Simulation summary

Q: What does r²SCAN give for an O vacancy with added NH near the interface of Al2O3 on cation-terminated In0.5Ga0.5As(001) (0.1 Å into the In0.5Ga0.5As from interface 1, the upper cation-terminated (001) face of In0.5Ga0.5As against Al2O3) (remark: one site in one model; includes a wider rearrangement of the stack; not checked against measurements)?
A: The dissociation energy into the defect plus a free NH radical (positive if bound), charge 0 conserved is 4.26 eV, the E_b (positive = bound) vs. free NH radical, E_F = E_VBM of In0.5Ga0.5As is 4.26 eV, the E_b (>0 bound, free NH radical reference) at midgap E_F of In0.5Ga0.5As is 4.26 eV and the binding energy relative to the gas-phase NH radical (positive when bound), Fermi energy at the CBM of In0.5Ga0.5As is 4.26 eV.